{"compound": "monoclinic Fe6Al2PN", "space_group": "C2/m", "method": "DFT-HSE06", "density of states within about 0.2 eV of the Fermi level [states/eV per atom]": 0.285, "spin polarisation near the Fermi level [%]": -22.40, "largest spin moment on one atom [μB]": 3.274}
{"compound": "Sc5SeO4", "space_group": "R-3m", "method": "DFT-PBEsol", "density of states within about 0.2 eV of the Fermi level [states/eV per atom]": 0.484, "shear modulus (Hill average) [GPa]": 90.35, "Young's modulus (Hill average) [GPa]": 227.8, "elastic constant C11 [GPa]": 277.6, "elastic constant C12 [GPa]": 88.60, "elastic constant C13 [GPa]": 110.3}